formula & symmetry & system & method & remark & result \\
\hline
ordered ZrS0.75Se0.25Te & P3m1, #156 & - & r2SCAN+rVV10 & - & mean atomic volume 27.7 Å^3/atom \\
AlMoSb & I4mm, #107 & - & r2SCAN+D3(BJ)+SOC & - & density of states N(E) averaged over approximately EF ± 0.2 eV 0.088 states/eV per atom \\
BeLi2SiTe4 & I-4, #82 & - & HISS & - & calculated smallest valence-to-conduction band gap at the same k-point 2.879 eV; hole effective mass (harmonic mean over directions) 0.368 m₀; G_VRH 17.52 GPa; E_VRH 45.04 GPa; elastic tensor component C11 53.61 GPa; elastic tensor component C12 19.96 GPa \\
AlGaTe3 & Cc, #9 & - & LMBJ & - & electron band mass 0.48 m₀ \\
ReRh2 & Cmcm, #63 & -2% biaxial strain in the (010) plane & PBEsol & - & density of states N(E) averaged over approximately EF ± 0.2 eV 0.601 states/eV per atom; energy relative to the unstrained structure 24.91 meV/atom; average in-plane normal stress (+ tensile, − compressive) -15.09 GPa \\
InHfZn & I4mm & - & LDA & - & ΔHf -0.13 eV/atom \\
AgAu3La2Si4 & C222, #21 & - & r2SCAN & - & average distance from Au to its 4 nearest neighbors 2.587 Å \\
Fe4ScTi & F-43m, #216 & - & HSE06 & doubtful: it includes the strain energy of another functional's geometry & ΔHf -0.17 eV/atom \\
AlIn2Ir3 & P4/mmm, #123 & - & HSE06 & without LO-TO splitting & highest Γ-point phonon frequency 365 cm⁻¹ \\
Mo5Ta & Cmmm, #65 & +2% biaxial strain in the (001) plane & r2SCAN+SOC & - & density of states N(E) averaged over approximately EF ± 0.2 eV 0.484 states/eV per atom; average in-plane normal stress (+ tensile, − compressive) 7.633 GPa \\
ordered Sc1.5Ga0.5YN3 & P3m1, #156 & on the lattice of Sc3In2GaN6 & TM & - & calculated smallest valence-to-conduction band gap at the same k-point 2.463 eV \\
InPS & P21/m, #11 & - & PET-OMat-S (machine-learned potential) & - & G_VRH 28.79 GPa; E_VRH 73.73 GPa; Poisson's ratio from the Hill-averaged bulk and shear moduli 0.280; vL (polycrystal) 4.497 km/s; speed of sound (shear waves, polycrystal) 2.485 km/s; Debye temperature from elastic constants 298.2 K \\
GaIn2Na3O6 & P-31m, #162 & +1% uniaxial strain along [0001] & PBEsol & - & energy relative to the unstrained structure 0.781 meV/atom; tension-positive uniaxial stress 2.071 GPa \\
HfPd3 & Pm-3m, #221 & - & PBEsol & - & bulk modulus 207 GPa \\
SnGeSe4 & C2 & - & vdW-DF2 & doubtful: it relaxed to a cell whose proportions differ from the given one's by over 8%; without LO-TO splitting & highest Γ-point phonon frequency 247 cm⁻¹ \\
La2MgY & P4mm, #99 & +1.6% biaxial strain in the (001) plane, other dimensions held & r2SCAN & - & density of states N(E) averaged over approximately EF ± 0.2 eV 1.310 states/eV per atom; average Fermi velocity 2.792 10⁵ m/s; energy relative to the unstrained structure 3.450 meV/atom; average in-plane normal stress (+ tensile, − compressive) 0.997 GPa \\
Zr2AlC MAX phase & P63/mmc & - & TM & - & ΔHf -0.73 eV/atom \\
B11 TiAu & P4/nmm & - & rMS-RPBEl & - & density of states N(E) averaged over approximately EF ± 0.2 eV 0.521 states/eV per atom; average Fermi velocity 4.299 10⁵ m/s \\
monoclinic zirconium dioxide & P21/c, #14 & -2.4% uniaxial strain along [010] & rigid-ion Morse (force field) & - & energy relative to the unstrained structure 3.581 meV/atom; tension-positive uniaxial stress -3.520 GPa \\
Ca4NPTe & Cmcm, #63 & - & r2SCAN+D4 & - & calculated energy gap 1.06 eV \\
BaSiSr & P42/mmc, #131 & - & SevenNet-0 (machine-learned potential) & - & ΔHf -0.38 eV/atom \\
Al5As4B2Sb3 & R3m, #160 & - & PBEsol & - & min. optical phonon freq. at Γ (imag. as negative) 34.65 cm⁻¹ \\
ScZrRuCu & F-43m & - & HSE06 & doubtful: it includes the strain energy of another functional's geometry & ΔHf -0.51 eV/atom \\
Na2LiAgAu2C6 & C2 & - & HSE06 & - & ΔHf 0.28 eV/atom \\